First-principles data

cubic Y2O3 [Ia-3], pair made of Ca replacing Y and Ge replacing Y (Ca_Y–Ge_Y), charge +2, spin 1, on the Y site with 6 O at a mean 2.28 Å and the Y site with 6 O at a mean 2.28 Å, about C1 symmetry, nucleus: O with 4 Y at 2.21 to 2.37 Å, 6.49 Å from the atom with the most spin / HSE06 / smallest-magnitude principal value of the ¹⁷O hyperfine tensor: -0.68 MHz / intermediate-magnitude principal value of the ¹⁷O hyperfine tensor: -0.77 MHz / largest-magnitude principal value of the ¹⁷O hyperfine tensor: -23.1 MHz / core-polarization contribution to the ¹⁷O isotropic hyperfine coupling constant: 6.34 MHz
substitutional B at the Σ5 (310)[001] symmetric tilt grain boundary in diamond-structure Si, most stable site, charge -1, one solute atom per 0.94 nm² / r²SCAN (remark: no finite-size charge correction) / shortest B–Si interatomic distance involving the solute: 2.04 Å / Q_Bader(B solute): -1.71 e / Voronoi volume of the B solute: 14.3 Å³
free-standing GeO2(110) thin film (rutile, P42/mnm, 4 cation layers), 2×1 cell, with 4 HF taken up on each face per 36 Å² cell / PBEsol on r2SCAN+rVV10 geometries (remark: not checked against measurements; some molecules are loosely bound and turn easily; sensitive to the arrangement of H) / absolute value of the vacuum-level discontinuity across the film: 0.01 eV
4H-SiC [P63mc], Hg on Si's site, 4H polytype, charge 0, spin 1, on the hexagonal site of Si, about Cs symmetry, nucleus: Si with 4 C at 1.84 to 1.88 Å, 1.84 Å from the atom with the most spin / DD-PBE0 on HSE06 geometries / Voronoi spin population of the atom: 0.002 electrons
AlN(10-10), with one NH2 on each top Al and one H on each top N, etch step *Al + *NH2 + HCl(g) + H2O(g) → *Al-Cl + H2O(g) + NH3(g) (HCl turning NH2 into NH3, with H2O as the proton's relay), 0.93 nm² cell / r2SCAN+rVV10 / vacuum-aligned HOMO level of the starting slab: -5.28 eV / pre-reaction lowest unoccupied energy level of the slab with respect to vacuum: -1.14 eV / E_HOMO − E_vac of the slab (after the step, any gaseous product desorbed): -5.67 eV / lowest unoccupied energy level of the slab relative to vacuum after the reaction step and removal of any gaseous product: -1.60 eV
Si-Si oxidation step for Si in NH3/H2O2/H2O solution (cluster model: SiHF2-SiH3), 3 further explicit waters, etchant at 1 mol/L, its parts already together, multistep oxidation / ωB97M-V/C-PCM//B3LYP-D4 (remark: this method missed its lab check) / free energy of activation ΔG_act (25 °C, max. rise from reactants or any prior minimum): 32.9 kJ mol⁻¹ / log10 of the reaction rate per bond in 1/s from the Eyring equation at 25 °C with the preassociated etchant complex at 1 M: 7.0
interstitial nitrogen near the interface between amorphous Al2O3 and the underlying amorphous InGa3Zn2O8, 0.7 Å into the amorphous InGa3Zn2O8 from interface 2, bonded to 1 In + 2 O at charge +3, bonded to 1 Ga + 1 O + 2 Zn at charge -1 / HSE06 (remark: one site in one model) / total spin magnetization in charge state +3: 0.00 μB / distance from the N atom to its nearest bonded neighbor, O, in the +3 charge state: 1.177 Å / IAO charge of the N atom, charge state +3: 0.36 e
bare m-HfO2(-111), band of the rock of CH3 bonded to Si (the highest in wavenumber of 3 such; 3 modes per cell) at the reacting site after the step SiMe3Cl → SiMe3* + Cl*, 1.3 nm² cell / r2SCAN+rVV10 (remark: not checked against measurements; the product may have lower forms) / infrared intensity per cell for polarization perpendicular to the surface: 11 km/mol
C [Fd-3m], Ge on C's site next to interstitial C, in its lowest form at each charge / DD-r2SCAN / P_min (q = +1, EF at VBM), lowest principal value of the elastic dipole tensor Pij (P > 0 for expansion): 43.2 eV / elastic dipole P_mid (intermediate eigenvalue, positive for outward expansion of the crystal), charge +1, EF = VBM: 53.3 eV / largest principal value of the elastic dipole tensor in charge state +1 with the Fermi level at the VBM (positive for lattice expansion): 89.8 eV
SiH3(NMe2) adsorbed on bare InAs(110), coverage 0.64 per nm², intact / ωB97M-V//r2SCAN+rVV10 (remark: the same calculation in r2SCAN+rVV10 missed its lab check) / adsorption energy (negative if bound): -1.13 eV
otherwise clean InP(110) surface, reaction Ga(C2H5)2* → GaC2H5* + H* + C2H4(g) (β-hydride elimination; the group's β H atom goes to a surface In atom that is bonded to its site) at two bonded surface atoms (In-H and P-Ga(C2H5)2), 1.47 nm² cell / transition-state theory on HSE06-D3(BJ)//r2SCAN+rVV10 (remark: not checked against measurements; the products lie above the transition state) / log10 kIS→TS (k in s⁻¹, IS = start of the path) at 400 °C: 0.0 / log10 kIS→TS (k in s⁻¹, IS = start of the path) at 550 °C: 2.4 / log10 kIS→TS (k in s⁻¹, IS = start of the path) at 700 °C: 4.1
Se-doped GaAlAs2 (P-4m2, 1.4×10²¹ cm⁻³, 6.25% of As sites substituted), ordered alloy, periodic array of neutral dopants, at the undoped r2SCAN lattice, no spin-orbit coupling / HSE06 on r2SCAN geometries (remark: not checked against measurements) / Fermi energy measured from the bottom of the conduction band for rigid filling of the undoped host bands with as many electrons: 0.515 eV / rigid-band density of states at the Fermi level of the undoped host at the same electron concentration: 7e+21 per eV per cm³
non-crystalline In–Ga–Zn oxide with [In]:[Ga]:[Zn] = 3:2:1, O atom (bonded to 2 In and 2 Ga; 3.31 Å from the defect) at an O vacancy with one H 6.8 Å away (charge +1; as H on metal; the missing O was bonded to 2 In, 1 Ga and 1 Zn; the metals nearest to the vacant site are Zn at 1.9 Å, In at 1.9 Å, Ga at 2.3 Å, In at 2.5 Å and In at 3.4 Å) / r²SCAN (remark: such values missed their lab check; a learned potential made the glass; includes a lasting rearrangement of the glass) / ¹⁷O C_Q: 2.95 MHz / ηQ: 0.64
Cu [Fm-3m], copper interstitial at the 60-degree dislocation with a 1/2⟨110⟩ Burgers vector, Burgers vector 1/2⟨110⟩, line along ⟨110⟩, glide plane (111), one defect per 7.6 Å of line / RPBE on PBEsol geometries (remark: the same calculation in r2SCAN missed its lab check; may not be converged with the cell's size) / binding energy to the dislocation (positive = attractive): 1.67 eV
Pd2Si [P-62m], Ca replacing Si (Ca_Si), the lowest of the inequivalent sites, rich limits set by the pure elements or spontaneous vacancies, ignoring other compounds / RPBE on r2SCAN geometries (remark: not checked against measurements) / solution energy of Ca under Pd-rich conditions, relative to bulk Ca: -1.16 eV / solution energy of Ca under Si-rich conditions, relative to bulk Ca: 0.82 eV
non-crystalline In–Ga–Zn oxide with [In]:[Ga]:[Zn] = 2:1:3, O atom (bonded to 2 In and 2 Zn; 3.83 Å from the defect) at an O vacancy holding one H (charge -1; as H on metal; the missing O was bonded to 2 In and 2 Zn; nearest metals Zn at 1.5 Å, In at 1.7 Å, Zn at 2.1 Å, In at 2.5 Å and In at 3.5 Å) / LAK on r2SCAN geometries (remark: such values missed their lab check; a learned potential made the glass; it may ionize in a larger cell; metals trap two of the electrons, and in HSE06 such forms are almost never as stable as charge +1) / ¹⁷O C_Q: -2.16 MHz
2H-MoS2 (space group P63/mmc) doped with 2.3×10²¹ cm⁻³ titanium occupying 12.5% of the molybdenum sites, bulk layered crystal, periodic array of neutral dopants, at the undoped r2SCAN+rVV10 lattice, no spin-orbit coupling / LAK on r2SCAN+rVV10 geometries (remark: not checked against measurements) / dopant-induced VB edge shift (host-core reference): 0.451 eV / spectral weight retained by the valence band edge: 78 % / VBM weight on Ti: 14 % / dopant-induced CB edge shift (host-core reference): 0.147 eV / conduction-band-edge spectral weight after doping: 90 % / Ti character of the CBM: 1.6 %
Si–O bond breaking in SiF3-OHf(OH)3 (a cluster representing hafnium silicate) via H3O⁺-assisted hydrolysis in water, 3 further explicit waters, etchant at 1 mol/L, associative path / ωB97M-V/SMD//B3LYP-D4 (remark: this method missed its lab check; the metal has fewer neighbors than in many solids, so may react far more easily than its film; the metal may hold too few waters; forms with a further bridge, which can be much lower, were left out) / free energy of activation ΔG_act (25 °C, max. rise from reactants or any prior minimum): 45.5 kJ mol⁻¹ / log10(k_Eyring/s⁻¹) per bond at 25 °C with 1 mol/L etchant: 4.8
Ca_i in amorphous Al3O3N, charge +2, mean over cells / r²SCAN (remark: not checked against measurements; a learned potential made the glass; the glass settles at the lowest site, which raises the barrier) / barrier to diffuse 10 Å from its lowest-energy site: 3.03 eV
β-Ga2O3, pair made of N replacing O and an O vacancy (N_O–V_O), on the O site with 4 Ga neighbours at a mean 2.01 Å and the O site with 3 Ga neighbours at a mean 1.87 Å, net spin 1 μB at charge +2 and 0 μB at charge +1, in a metastable form at charge +1 / HSE06 (remark: such values missed their lab check) / FWHM at 0 K of the luminescence from electron capture by a centre of charge +2: 0.55 eV
Nb2O5 glass, reaction Nb-O + HF → Nb-F + H-O of one molecule with one Nb-O bond, at one 2 Å bond picked as typical, with the attacked Nb bonded to 6 O, and the leaving O to 2 Nb at an angle of 163° to the bond, at the transition state / r2SCAN+rVV10 (remark: a learned potential made the glass; other bonds change too; the attacked bond doesn't fully break) / imaginary frequency (rest of the glass fixed): 463 cm^-1 / distance between the attacked Nb and the leaving O: 2.23 Å / interatomic distance from the attacked Nb center to the F of the reacting molecule: 2.71 Å / F–H distance (F from the molecule, H the transferred atom): 1.18 Å / distance between the leaving O and the transferred H: 1.23 Å
third intermediate, HF2⁻(aq) cleavage of Si-Ge in Si(OH)F2-GeH3 (cluster model of SiGe), 3 further explicit waters, etchant at 1 mol/L, associative path; at this point: with the bond broken and a new group on the center / B3LYP-D4/C-PCM / Si-Ge bond distance (bond to the leaving group): 5.973 Å
amorphous SiO2 with a surface concentration of 1.4 free –OH sites/nm², etch step (*O)Si(OH)3 + H2O(g) + H2O(g) → *OH + H2O(g) + Si(OH)4(g) (H2O breaking the last Si-O back bond, with a second H2O as the proton's relay; once the site has reacted with 2 H2O), at the Si that starts bonded to O at 1.62, O at 1.62, O at 1.63 and O at 1.64 Å, whose 1.64 Å bond breaks, 1.45 nm² cell / r2SCAN+rVV10 (remark: one patch of a glass that a learned potential made; one site of one small amorphous model; the surface is metastable, as it has a lower form) / vacuum-aligned HOMO level of the starting slab: -7.96 eV / pre-reaction lowest unoccupied energy level of the slab with respect to vacuum: -2.33 eV / change in surface-normal dipole per cell at the TS vs. the pre-reaction surface (outward positive): 0.57 e Å
amorphous In-Ga oxide (In:Ga = 1:2), O atom (bonded to 2 In and 2 Ga; to 2 In and 1 Ga without the defect; 2.59 Å from the defect) at an O vacancy with one H 3.6 Å away (charge -1; as H on metal; the missing O was bonded to 1 In and 2 Ga; the metals nearest to the vacant site are In at 1.5 Å, Ga at 1.7 Å, In at 2.5 Å, Ga at 3.0 Å and Ga at 3.3 Å) / r²SCAN (remark: not checked against measurements; a learned potential made the glass; metals trap two of the electrons, and in HSE06 such forms are almost never as stable as charge +1; without the cell's charged background, about 0.2 eV higher per unit of positive charge; with the core hole its sign may differ) / O 1s BE shift (initial state only) vs. mean O BE of the defect-free film: 0.49 eV / initial-state O 1s core-level binding energy shift relative to the same atom in the defect-free structure: 0.91 eV
reaction Zr(N(CH3)2)3Cp(g) + 2 [AlI3]2(g) + 13/2 H2(g) → ZrAl3(s) + AlHI2(g) + 3 CH3NCH2(g) + 5/2 C2H4(g) + 10 HI(g) / optB88-vdW//rev-vdW-DF2 (remark: this method missed its lab check, putting depositions too far uphill) / reaction energy (electronic): 16.39 eV / reaction free energy at 200 °C with each gas at 1 bar: 10.38 eV / reaction free energy at 300 °C with each gas at 1 bar: 9.24 eV / reaction free energy at 400 °C with each gas at 1 bar: 8.13 eV
amorphous InGaO_x (In/Ga = 2/1), O atom (bonded to 2 In and 2 Ga; 3.05 Å from the defect) at interstitial H (charge -1; as H on metal; nearest metals Ga at 1.7 Å, In at 1.9 Å, In at 2.9 Å, In at 3.2 Å and Ga at 3.6 Å) / r²SCAN (remark: not checked against measurements; a learned potential made the glass; usually not the lowest form at this charge; without the cell's charged background, about 0.2 eV higher per unit of positive charge; with the core hole its sign may differ) / O 1s BE shift (initial state only) vs. mean O BE of the defect-free film: 0.91 eV / initial-state O 1s core-level binding energy shift relative to the same atom in the defect-free structure: 0.04 eV
SiH(CH3)3 adsorbed on Mo(110) already carrying 7.1 CH3 adsorbates per square nanometre, 1.12 nm² cell / RPBE//rev-vdW-DF2 (remark: the same calculation in rev-vdW-DF2 missed its lab check on clean surfaces; an adsorbed state may be short-lived; it may split as it lands) / shift in adsorption energy vs. the clean surface (positive if weaker): -0.12 eV
O vacancy in amorphous In–Si–O with a cation ratio In:Si of 14:1, mean over sites / HSE06 (remark: a learned potential made the glass; not checked against measurements) / lowest single-hop vacancy migration barrier, charge +2: 0.54 eV
Zn_1 on Zr(0001) / RPBE (remark: the same calculation in r2SCAN+rVV10 missed its lab check on barriers; the program warned about an electronic state; the slab's magnetism may be an artefact) / lowest hopping diffusion barrier: 0.123 eV
Ti3SiC2 [P63/mmc], Re migration by the vacancy mechanism, on Si's site, paired with a vacancy of Si / optB86b-vdW on r2SCAN geometries (remark: not checked against measurements; activation energies built on it missed their lab check) / migration barrier within the (001) plane: 0.85 eV / highest transition-state energy among the impurity hops, referenced to the ground-state impurity–vacancy complex: 0.85 eV
La/Li-substituted SrZrO3 in the perovskite structure (1 Sr-site La and 1 Sr-site Li per 8 f.u.), lowest arrangement found, stress-free, space group Pm / HSE06 on r2SCAN+rVV10 geometries (remark: not checked against measurements) / computed Eg: 5.46 eV
interstitial H in amorphous Ga-Zn-O with an Ga/Zn atomic ratio of 1/5, 150-atom sample no. 6 / r2SCAN + transition-state theory (remark: a learned potential made the glass; the activation energy is too high, to judge by measurements) / log10 of the defect diffusivity in cm²/s, charge +1, 100 °C: -18.8